compound; space group; method; result
orthorhombic C11H8N2; Fdd2; r2SCAN+rVV10; "m*_h,∥c 6.4 m0; hole effective mass along [010] 11 m0; m_h* along a 14 m0"
rhombohedral Bi1 S8 Tl4 Y3; R-3m; r2SCAN+rVV10; "basal-plane hole effective mass 0.59 m0; m*_h,∥c 0.24 m0"
K4Nb2Si8O23; P-1; r²SCAN; "effective hole mass along a direction 7 degrees from the crystallographic b axis 8.0 m0; hole effective mass m_h* at 17° to the [101] axis 28 m0"
KCu4MgV3O13; P21/m; r²SCAN; "m_h* along a 7.2 m0; hole effective mass along [010] 45 m0"
hexagonal Na2 S1; P63/mmc; r²SCAN; "basal-plane hole effective mass 1.9 m0; m*_h,∥c 0.36 m0"
tetragonal Fr3 K1 Po2; P-4m2; r2SCAN+rVV10; "basal-plane hole effective mass 2.9 m0; m*_h,∥c 1.2 m0"
trigonal F6 K2 Os1; P-3m1; r²SCAN; basal-plane hole effective mass 40 m0
orthorhombic As2 Cs2 Ga1 Li1; Ibam; r2SCAN+rVV10; "m_h* along a 0.48 m0; m*_h,∥c 1.1 m0; hole effective mass along [010] 7.6 m0"